First-principles data

| Crystal | Space group | Case | Method | Remark | Result |
|---|---|---|---|---|---|
| CdGe2I6 | P-3m1 | +2.25% [11-20]/[1-100] shear strain | HSE06@PBE | - | computed smallest direct gap 2.740 eV |
| VOCl | Pmmn | (001)-plane biaxial strain: +2.25% | r2SCAN+D3(BJ) | - | longest distance from V to its first shell of neighbours 2.380 Å; strain normal to the (001) plane -2.284 % |
| Ti2GeO6 | C222 | +2.4% uniaxial strain along [100] | DFT (PBEsol) | without LO-TO splitting | highest zone-center phonon 993 cm-1 |
| C40 NbSi2 | P6422 | -2.4% biaxial strain in the (0001) plane | DFT (PBEsol) | - | density of states within about 0.2 eV of the Fermi level 0.427 states/eV per atom; energy relative to the unstrained cell 24.58 meV/atom; mean in-plane stress, positive in tension -11.41 GPa |